First-principles data

orthorhombic Ni-Cu-Al-In compound Ni2Cu2AlIn2 (Amm2) | PET-OMat-S (machine-learned potential) (remark: doubtful: the cell and its end members may not have kept one structure) | mixing energy relative to Ni2Cu2Al3 and Ni2Cu2In3 in the I4mm structure: 44.53 meV per atom